SnLiSbS4 (Imma, #74) / r2SCAN / me* 0.50 m_0
Hf3Zn4Al2 (C2/m) / r2SCAN / hafnium 5d density of states at the Fermi energy per eV per hafnium atom 0.83 / zinc 3d density of states at the Fermi energy per eV per zinc atom 0.018 / aluminum 3p density of states at the Fermi energy per eV per aluminum atom 0.14
Ca4InO5 (I4/m) / r2SCAN / dip position in the reflection spectrum 590 nm / reflectance R(λ_dip) 9 %
Na6MnI2Br6 (Fm-3m) / r²SCAN+U+rVV10 / Mn-site μ_spin magnitude (incl. SOC) 4.60 μB
Sr8PdPtAu2 intermetallic (P2/m, #10) / r2SCAN / shortest Sr–Pt distance 3.01 Å / shortest Sr–Pd distance 3.04 Å / shortest Sr–Au distance 3.13 Å
Ba3Al2Bi4 intermetallic (C2/c, #15) / r²SCAN shifted to the HSE06 gap + SOC / long-wavelength refractive index 3.77 / ε_inf 14.2 / refractive index at 589 nm 3.72 / birefringence in the long-wavelength limit 0.256 / birefringence at 589 nm 0.366 / threshold energy for direct absorption of 1 per micrometer 0.38 eV
NbCoRuZn intermetallic (F-43m, #216) / r2SCAN / n(Nb 4d) per atom summed over filled states 4.3 / Nb 4d-band center vs. EF (occupied states) -2.95 eV / n(Co 3d) per atom summed over filled states 7.9 / Co 3d-band center vs. EF (occupied states) -1.92 eV / n(Ru 4d) per atom summed over filled states 7.5 / Ru 4d-band center vs. EF (occupied states) -2.55 eV
RhPtSn intermetallic (P6_3/mmc, #194) / r2SCAN / shear modulus μ 38.3 GPa / Young's modulus E 108 GPa / Poisson's ratio (μ) 0.41 / volumetric mass density 14.1 g/cm3 / bulk modulus 200 GPa / universal elastic anisotropy index 1.8
calcium palladium germanide Ca4Pd3Ge (Pmm2, #25) / r2SCAN / plasma frequency ωp 3.20 eV / rms band velocity at the Fermi level 4.75 ×10⁵ m/s / ρ0 × λ 24.9 ×10⁻¹⁶ Ω m² / smallest intraband plasma frequency 1.56 eV / largest intraband plasma frequency 3.84 eV / ρ0λ along the best axis 17.3 ×10⁻¹⁶ Ω m²
Ba2Zn15Al2 intermetallic (R-3m, #166) / r2SCAN / interband contribution to ε2 at 3 eV 13 / interband contribution to ε2 at 5 eV 3.5
cesium mercury iodide Cs2Hg3I8 (Cm, #8) / r²SCAN+rVV10 shifted to the HSE06 gap / refractive index along the b axis at 589 nm 2.21 / refractive index n at 17° from [100] (λ = 589 nm) 2.24 / RI at 589 nm (37° from the c axis) 2.36
Cu7PSe6 (Pna21) / HSE06 / computed band gap Eg 0.75 eV
barium gallium tin oxide Ba3GaSn2O9 (P-3m1, #164) / r2SCAN / DOS at EF 0.41 per eV per atom
CdAmTiSbO7 (Imma) / r2SCAN / hole mass along the b-axis 2.1 m_0 / hole mass along the a-axis 6.3 m_0
Sn2InGeTe4 (P2/m, #10) / r²SCAN+rVV10 / Vzz at the In nucleus 0.68 ×10²¹ V/m² / In quadrupolar asymmetry parameter ηQ 0.73 / In quadrupolar coupling magnitude 12.7 MHz / In NQR frequency ν_NQR (highest line) 2.01 MHz / Vzz at the Ge nucleus 0.29 ×10²¹ V/m² / Ge quadrupolar asymmetry parameter ηQ 0.77
C10H15N5O2 (P-1) / r²SCAN+rVV10 / heat of formation -0.16 eV/atom
rubidium plutonium hafnium sulfide Rb2Pu2HfS6 (C2/m, #12) / r²SCAN+rVV10 / volume per atom 28.8 Å^3/atom
Pr6N3S4Br (Pnma) / r2SCAN / average volume of praseodymium atoms by Bader partitioning 20.1 Å^3 / average volume of nitrogen atoms by Bader partitioning 18.6 Å^3 / average volume of sulfur atoms by Bader partitioning 29.1 Å^3 / average volume of bromine atoms by Bader partitioning 33.1 Å^3
lanthanum yttrium boride LaY3B24 (Cmmm, #65) / r2SCAN / width of the hyperbolic frequency range 0.00 eV / ⟨ε2^inter⟩ (800–2500 nm) 5.2
YMgPd6 intermetallic (P4/mmm, #123) / r2SCAN / interband contribution to ε2 at 3 eV 14 / interband contribution to ε2 at 5 eV 6.8
rubidium manganese iridium oxide Rb2MnIr3O12 (R-3m, #166) / HSE06 / computed band gap Eg 0.30 eV
calcium tin phosphide Ca5Sn2P6 (Pbam, #55) / r2SCAN / E_hull 2 meV atom⁻¹ / E_coh 3.88 eV/atom / volumetric mass density 3.34 g/cm3 / E_form (SOC) -1.015 eV/atom
YTi2Rh3 intermetallic (P4/mmm, #123) / r2SCAN / plasma frequency ωp 3.04 eV / rms band velocity at the Fermi level 3.02 ×10⁵ m/s / ρ0 × λ 18.5 ×10⁻¹⁶ Ω m² / smallest intraband plasma frequency 1.62 eV / largest intraband plasma frequency 3.54 eV / ρ0λ along the best axis 14.1 ×10⁻¹⁶ Ω m²
CmCr2B6 (Immm, #71) / r2SCAN / plasma frequency ωp 3.78 eV / rms band velocity at the Fermi level 3.93 ×10⁵ m/s / ρ0 × λ 14.5 ×10⁻¹⁶ Ω m² / smallest intraband plasma frequency 3.65 eV / largest intraband plasma frequency 3.86 eV / ρ0λ along the best axis 13.2 ×10⁻¹⁶ Ω m²